First-principles data

crystal	system	functional	remark	binding energy of H (positive for bound) referenced to the H interstitial 5.1 Å deep in GaN, E_F at the conduction-band minimum of GaN [eV]
C on Ga's site with added H near the interface of Al2O3 on GaN(0001)	1.3 Å into the GaN from its (0001) gallium-face interface with Al2O3 (interface 1)	HSE06	one site in one model; not checked against measurements	3.49